Calculations on an N atom (bonded to 3 Ga at 1.81 to 1.88 Å; 3.0 Å from the defect's centre; 1.0 Å into the GaN from the interface at the N face (000-1) of GaN) at an N vacancy (charge +1; 3.3 Å into the GaN from the interface at the N face (000-1) of GaN) in a stack of GaN capped with Si₃N₄ on its polar surfaces with PBEsol ΔSCF on HSE06 geometries (remark: atoms' shifts narrowly missed their lab check; one small model of the interface) yield a N 1s chemical shift relative to the same atom in the absence of the defect of 0.67 eV, a N 1s core-level shift in the initial-state approximation, with respect to the same atom in the absence of the defect of 0.81 eV and a final-state component of the N 1s CLS vs. the same atom in the defect-free cell of -0.14 eV.

Calculations on an N atom (in C6H18N3Ti; bonded to 2 C and Ti) of reacted Ti(NMe2)4 (split into C6H18N3Ti (on N and Si) and C2H6N (on Si)) on clean (0001) surface of β-Si₃N₄ (coverage = 0.67/nm2) with r2SCAN ΔSCF on r2SCAN+rVV10 geometries (remark: not checked against measurements; the surface is metastable, as it has a lower form; other products may be lower) yield a N 1s BE shift (ref. N bonded to 2 C and Ti in TDMAT gas) of 0.55 eV, an initial-state part of the N 1s shift (relative to N bonded to 2 C and Ti in gaseous Ti(NMe2)4) of 1.90 eV and a final-state (screening) part of the N 1s shift (relative to N bonded to 2 C and Ti in gaseous Ti(NMe2)4) of -1.35 eV.

With r2SCAN ΔSCF, we obtain for the Cd-Ga pair (Cd_{Ga}–Gaᵢ) in hexagonal GaN (charge +2, atom: N with 3 Ga at 1.88 to 1.96 Å and 1 Cd at 2.05 Å, 2.1 Å from the defect) (remark: such values missed their lab check) a ΔBE(N 1s) vs. defect-free bulk of 0.12 eV, a N 1s BE shift due to initial-state effects, relative to the perfect lattice of 0.27 eV and a final-state relaxation contribution to the N 1s BE shift from the perfect-lattice value of -0.15 eV.

Calculations on an N atom (bonded to 2 C and Ta; one of 4 alike) of intact adsorbed Ta(NMe2)5 on clean GaAs(110) surface (coverage = 0.74/nm2) with HSE06 ΔSCF on r2SCAN+rVV10 geometries (remark: not checked against measurements) yield a N 1s binding energy shift with respect to N bonded to 2 C and Ta in gaseous pentakis(dimethylamido)tantalum, average of 5 such atoms of -0.09 eV.

With HSE06 ΔSCF on r2SCAN+rVV10 geometries, we obtain for an N atom (bonded to 2 C and Hf, and to Al of the surface; one of 2 alike) of adsorbed HfCp(NMe2)3 (with a ligand detached from its metal) on clean AlN(10-10) surface (coverage = 0.59/nm2) (remark: its lab check passed, but had no case like this; partly dissociated, with a bond stretched by over 18%; at best metastable, as a reacted form is lower) a XPS chemical shift of N 1s from the substrate component of 2.67 eV.

Calculations on an N atom (bonded to 2 H and N, and to Hf of the surface; donating an H bond to O) of intact adsorbed N2H4 on hydroxylated monoclinic HfO₂(001) surface (7.6 bridging OH/nm²) (coverage = 0.95/nm2) with r2SCAN ΔSCF on r2SCAN+rVV10 geometries (remark: not checked against measurements) yield a N 1s core-electron binding energy shift (ΔCEBE) relative to N bound to 2 H and N in an isolated N₂H₄ molecule of -0.22 eV, an initial-state contribution to the N 1s core-level shift relative to N bonded to 2 H and N in gas-phase N₂H₄ of 1.73 eV and a relaxation contribution to the N 1s chemical shift, referenced to nitrogen bonded to 2 H and one N in the free N₂H₄ molecule of -1.95 eV.

Calculations on an N atom (in C12H29N3Ta; bonded to 2 C and Ta; one of 2 alike) of the adsorbed product of the step O-H* + Ta(NtBu)(NEt2)3 → O-Ta(NtBu)(NEt2)2* + HNEt2 on hydroxylated α-Al₂O₃(0001) surface with 15.3 bridging OH groups per nm² (coverage = 0.73/nm2) with r2SCAN ΔSCF on r2SCAN+rVV10 geometries (remark: not checked against measurements; the product may have lower forms) yield a core-level N 1s binding-energy shift relative to N bonded to 2 C and Ta in gaseous Ta(NtBu)(NEt2)3 of -1.42 eV, an initial-state part of the N 1s shift (relative to N bonded to 2 C and Ta in gaseous Ta(NtBu)(NEt2)3) of -0.70 eV and a final-state (screening) part of the N 1s shift (relative to N bonded to 2 C and Ta in gaseous Ta(NtBu)(NEt2)3) of -0.72 eV.

With HSE06 ΔSCF on r2SCAN+rVV10 geometries, we obtain for an N atom (in C6H18HfN3; bonded to 2 C and Hf; one of 3 alike) of the adsorbed product of the step O-H* + HfCp(NMe2)3 → O-Hf(NMe2)3* + CpH on α-cristobalite SiO₂ (101) with silanol number αOH = 4.9 nm⁻² (single silanols) (coverage = 0.61/nm2) (remark: not checked against measurements; the product may have lower forms) a core-level N 1s binding-energy shift relative to N bonded to 2 C and Hf in gaseous HfCp(NMe2)3, a mean over 3 such atoms of 0.29 eV.

Calculations on the Al-C pair (Al_{B}–C_{B}) in h-BN (at the measured lattice, charge -1, atom: N with 1 C at 1.31 Å, 1 B at 1.46 Å and 1 Al at 1.87 Å, 1.3 Å from the defect) with PBEsol ΔSCF on r2SCAN geometries (remark: such values missed their lab check) yield a ΔBE(N 1s) vs. defect-free bulk of -0.76 eV.

With RPBE ΔSCF on r2SCAN+rVV10 geometries, we obtain for an N atom (in NH2; bonded to 2 H, and to 2 Pd of the surface; one of 2 alike) of the adsorbed product of the step N2H4 → NH2* + NH2* (N2H4 dissociates at its N-N bond) on pristine palladium (111) substrate (coverage = 0.95/nm2) (remark: not checked against measurements; the product may have lower forms) a N 1s binding energy shift with respect to N bound to 2 H and another N in gaseous N₂H₄ (adsorbate-free surface's work function added) of -3.01 eV.

With HSE06 ΔSCF, we obtain for an N atom (bonded to 3 Si at 1.71 to 1.75 Å; 2.8 Å from the defect's centre; 6.4 Å into the amorphous Si3N4 from the other interface) at an N vacancy (charge +1; 6.2 Å into the amorphous Si3N4 from the interface) in a stack of SiO₂/Si₃N₄ (remark: atoms' shifts narrowly missed their lab check; one small model of the interface) a N 1s chemical shift relative to the same atom in the absence of the defect of 0.32 eV.

Calculations on an N atom (bonded to 2 C and Hf; one of 2 alike) of intact adsorbed Hf(NEtMe)4 on Ru(0001), with a quarter layer of O in hcp hollows (2×2) (coverage 0.57 per nm²) with r2SCAN ΔSCF on r2SCAN+rVV10 geometries (remark: not checked against measurements) yield a core-level N 1s binding-energy shift (relative to N bonded to 2 C and Hf in gaseous Hf(NEtMe)4, after adding the adsorbate-free surface's work function) of 0.31 eV, an initial-state part of the N 1s shift (relative to N bonded to 2 C and Hf in gaseous Hf(NEtMe)4, after adding the adsorbate-free surface's work function) of 1.79 eV and a final-state (screening) part of the N 1s shift (relative to N bonded to 2 C and Hf in gaseous Hf(NEtMe)4, after adding the adsorbate-free surface's work function) of -1.48 eV.